Simulation summary

According to binary-encounter-Bethe (BEB) theory on G0W0 levels//ωB97X-D3(BJ), gaseous W(tBu)Cl5 (name: (tert-butyl)pentachlorotungsten) (remark: not checked against measurements) has an electron-impact ionization rate coefficient (Maxwellian electrons, kT = 2 eV) of 7.6e-16 m³/s, an electron-impact ionization rate coefficient (Maxwellian electrons, kT = 3 eV) of 6.8e-15 m³/s, an electron-impact ionization rate coefficient (Maxwellian electrons, kT = 5 eV) of 4.7e-14 m³/s and an electron-impact ionization rate coefficient (Maxwellian electrons, kT = 10 eV) of 2.5e-13 m³/s.